Al2GaGd3Ni3 [Amm2, no. 38]; v2-sregTM; net magnetic moment: 2.42 μB per atom